1. LaSnBi2 (space group No. 12): HSE06 DOS within ~0.4 eV of EF 0.518 states/eV per atom